{"formula": "Y₃Ru₂Rh intermetallic", "sg": "Cmmm", "xc": "r2SCAN", "DOS at the Fermi level [per eV per atom]": 0.53}
{"formula": "Zr₂Mn₂Sn intermetallic", "sg": "Cmmm", "xc": "r2SCAN", "DOS at the Fermi level [per eV per atom]": 0.74}
{"formula": "Hf3AuC", "sg": "Cmcm", "xc": "r2SCAN", "DOS at the Fermi level [per eV per atom]": 0.43}
{"formula": "Ca2GaSn4", "sg": "I4/mmm", "xc": "r2SCAN", "DOS at the Fermi level [per eV per atom]": 0.52}
{"formula": "Zr4In3Al", "sg": "P4/mmm", "xc": "r2SCAN", "DOS at the Fermi level [per eV per atom]": 0.59}
{"formula": "Fe₄Co intermetallic", "sg": "I4/mmm", "xc": "r2SCAN", "DOS at the Fermi level [per eV per atom]": 0.41}
{"formula": "Mg₆RhPt₂ intermetallic", "sg": "P3̄m1", "xc": "r2SCAN", "DOS at the Fermi level [per eV per atom]": 0.42}
{"formula": "zirconium palladium antimonide ZrPd₅Sb", "sg": "P4/mmm", "xc": "r2SCAN", "DOS at the Fermi level [per eV per atom]": 0.29}
{"formula": "Pd2PtCu4", "sg": "Immm", "xc": "r2SCAN", "DOS at the Fermi level [per eV per atom]": 0.36}
{"formula": "Sc₃MnNi₈ intermetallic", "sg": "R3m", "xc": "r2SCAN", "DOS at the Fermi level [per eV per atom]": 0.61}
{"formula": "ScNi2Cu", "sg": "I4/mmm", "xc": "r2SCAN", "DOS at the Fermi level [per eV per atom]": 0.33}
{"formula": "Y5PdS4", "sg": "C2/m", "xc": "r2SCAN", "DOS at the Fermi level [per eV per atom]": 0.45}
{"formula": "LiPd₆Be₅ intermetallic", "sg": "Immm", "xc": "r2SCAN", "DOS at the Fermi level [per eV per atom]": 0.23}
{"formula": "SrCaAu₂In₄ intermetallic", "sg": "Amm2", "xc": "r2SCAN", "DOS at the Fermi level [per eV per atom]": 0.29}
{"formula": "LaPd3Pt2", "sg": "P6/mmm", "xc": "r2SCAN", "DOS at the Fermi level [per eV per atom]": 0.79}
{"formula": "lanthanum palladium silicide LaPd₅Si₂", "sg": "Immm", "xc": "r2SCAN", "DOS at the Fermi level [per eV per atom]": 0.37}
{"formula": "strontium zinc titanium oxide Sr₄ZnTi₃O₁₂", "sg": "Im3̄m", "xc": "r2SCAN", "DOS at the Fermi level [per eV per atom]": 0.33}
{"formula": "PtCuAu₆ intermetallic", "sg": "P4/mmm", "xc": "r2SCAN", "DOS at the Fermi level [per eV per atom]": 0.29}
{"formula": "SrMgAu₂Zn intermetallic", "sg": "I4̄m2", "xc": "r2SCAN", "DOS at the Fermi level [per eV per atom]": 0.45}
{"formula": "ordered Ba₀.₇₅Ca₀.₂₅Mg", "sg": "P4/mmm", "xc": "r2SCAN", "DOS at the Fermi level [per eV per atom]": 0.79}
{"formula": "manganese arsenide MnAs₂", "sg": "C2/m", "xc": "r2SCAN", "DOS at the Fermi level [per eV per atom]": 0.34}
{"formula": "Ba₅Ga₆ intermetallic", "sg": "P6₃/mcm", "xc": "r2SCAN", "DOS at the Fermi level [per eV per atom]": 0.076}
{"formula": "Ca2Pd5Ga4", "sg": "Fmmm", "xc": "r2SCAN", "DOS at the Fermi level [per eV per atom]": 0.39}
{"formula": "BaNiIrCu intermetallic", "sg": "R3m", "xc": "r2SCAN", "DOS at the Fermi level [per eV per atom]": 0.42}
{"formula": "Ta₂Nb₅Au intermetallic", "sg": "I4/mmm", "xc": "r2SCAN", "DOS at the Fermi level [per eV per atom]": 0.82}
{"formula": "scandium aluminum oxide Sc₃AlO", "sg": "P6₃/mmc", "xc": "r2SCAN", "DOS at the Fermi level [per eV per atom]": 0.56}
{"formula": "calcium iridium platinum germanide Ca₂Ir₃PtGe₄", "sg": "P4̄m2", "xc": "r2SCAN", "DOS at the Fermi level [per eV per atom]": 0.54}
{"formula": "Y4Pt3Si", "sg": "Pmm2", "xc": "r2SCAN", "DOS at the Fermi level [per eV per atom]": 0.62}
{"formula": "La₂Sc intermetallic", "sg": "P6̄2m", "xc": "r2SCAN", "DOS at the Fermi level [per eV per atom]": 1.47}
{"formula": "BaMn2Al9", "sg": "P6/mmm", "xc": "r2SCAN", "DOS at the Fermi level [per eV per atom]": 0.26}
{"formula": "Mg5NiAu6", "sg": "Immm", "xc": "r2SCAN", "DOS at the Fermi level [per eV per atom]": 0.34}
{"formula": "Pt6Ga8Al", "sg": "R-3", "xc": "r2SCAN", "DOS at the Fermi level [per eV per atom]": 0.21}